First-principles data

When the (1 0 3) face of ZnCdPt<sub>2</sub> in P4/mmm, No. 123 is calculated with PBE, the E<sub>surf</sub> is 1.2 J m⁻².
When the (0 0 1) face of La<sub>2</sub>ON in P4/mmm, No. 123 is calculated with r2SCAN, the E<sub>surf</sub> is 0.8 J m⁻².
We ran PBE on the (1 1 0) face of L21 SnZrNi<sub>2</sub> (spin polarisation off) and found that its E<sub>surf</sub> is 1.4 J m⁻².
When the (1 0 1) face of RePaO<sub>6</sub> in Fd-3m, No. 227 (alternative termination) is calculated with r2SCAN (remark: may be polar), the E<sub>surf</sub> is 1.0 J m⁻².
When the (1 0 0) face of Sc<sub>2</sub>CdS<sub>4</sub> thiospinel (alternative termination) is calculated with r2SCAN+rVV10 (remark: may be polar), the E<sub>surf</sub> is 0.9 J m⁻².
When the (1 0 0) face of ZnCdPt<sub>4</sub>Cs<sub>2</sub> in Pmma, No. 51 (alternative termination) is calculated with PBE, the E<sub>surf</sub> is 0.4 J m⁻².
When the (1 1 1) face of Sn<sub>2</sub>Hf<sub>2</sub>CaLi in P-4m2, No. 115 is calculated with PBE, the E<sub>surf</sub> is 0.5 J m⁻².
We ran r2SCAN+rVV10 on the (001) surface of PbAuSe3 in I4/mcm and found that its E<sub>surf</sub> is 0.4 J m⁻².
When the (1 1 1) face of PbPtYLi in F-43m, No. 216 is calculated with r2SCAN (remark: may be polar), the E<sub>surf</sub> is 1.1 J m⁻².
When the (10-12) surface of BaCuSi in P63/mmc is calculated with r2SCAN, the E<sub>surf</sub> is 0.7 J m⁻².
When the (0 1 0) face of Ir<sub>3</sub>Pa<sub>2</sub>Sr in Cmcm, No. 63 is calculated with r2SCAN, the E<sub>surf</sub> is 0.3 J m⁻².
We ran r2SCAN+rVV10 on the (010) surface of TiB in Cmcm and found that its E<sub>surf</sub> is 2.3 J m⁻².
We ran r2SCAN+rVV10 on the (10-11) face of CrCa<sub>3</sub>N<sub>3</sub>H in P6<sub>3</sub>/m, No. 176 (spin polarisation off) and found that its E<sub>surf</sub> is 1.4 J m⁻².
When the (1 1 1) face of C15b Laves phase Ni<sub>4</sub>MgCa is calculated with r2SCAN, the E<sub>surf</sub> is 1.5 J m⁻².
We ran r2SCAN+rVV10 on the (101) surface of Y2BiO2 in I4/mmm and found that its E<sub>surf</sub> is 1.0 J m⁻².
When the (1 1 1) face of InAc<sub>3</sub> in Pm-3m, No. 221 is calculated with r2SCAN+rVV10, the E<sub>surf</sub> is 0.8 J m⁻².
We ran r2SCAN+rVV10 on the (0 1 0) face of ThSe<sub>2</sub> in Pnma, No. 62 and found that its E<sub>surf</sub> is 0.8 J m⁻².
When the (0 1 1) face of GaIr<sub>2</sub>Ba<sub>3</sub> in Cm, No. 8 is calculated with r2SCAN, the E<sub>surf</sub> is 0.5 J m⁻².
We ran r2SCAN+rVV10 on the (100) face of tetragonal Pd3PaSe4 in P4_2/mmc and found that its E<sub>surf</sub> is 0.7 J m⁻².
We ran r2SCAN+rVV10 on the (1 1 1) face of PdRuY<sub>2</sub> in Fm-3m, No. 225 and found that its E<sub>surf</sub> is 1.7 J m⁻².
When the (331) surface of Hf2ReAl in Fm-3m is calculated with r2SCAN+rVV10, the E<sub>surf</sub> is 2.4 J m⁻².
We ran r2SCAN on the (0 1 0) face of Ga<sub>3</sub>Hf<sub>2</sub>Sb in Cmcm, No. 63 and found that its E<sub>surf</sub> is 0.7 J m⁻².
We ran r2SCAN+rVV10 on the (0 0 1) face of Hf<sub>3</sub>CsTe<sub>2</sub> in P4/mmm, No. 123 (alternative termination) and found that its E<sub>surf</sub> is 0.7 J m⁻².
We ran PBE on the (0 0 1) face of In<sub>3</sub>La<sub>2</sub>Ba in P4/mmm, No. 123 and found that its E<sub>surf</sub> is 0.6 J m⁻².